[r2SCAN+U] K2Ba2FeNb3O12 (R3m): site magnetic moment (max.) = 4.06 Bohr magnetons, volume magnetization μ0M = 0.00 T, ferromagnetic stabilization energy relative to the lowest competing magnetic order = -22 meV per magnetic atom
[DFT (r2SCAN)] FeMnB₆ (Cm, No. 8): site magnetic moment (max.) = 0.65 Bohr magnetons, volume magnetization μ0M = 0.00 T, Fermi-level spin polarization magnitude = 0.00 %
[r2SCAN+U] Mn₂Co₂BaO₈ (C2/m, No. 12): site magnetic moment (max.) = 2.66 Bohr magnetons, volume magnetization μ0M = 0.00 T, ferromagnetic stabilization energy relative to the lowest competing magnetic order = -2 meV per magnetic atom
[DFT (r2SCAN)] Mn3FePd6 (Cm): site magnetic moment (max.) = 4.14 Bohr magnetons, volume magnetization μ0M = 0.00 T, Fermi-level spin polarization magnitude = 0.00 %, ferromagnetic stabilization energy relative to the lowest competing magnetic order = -69 meV per magnetic atom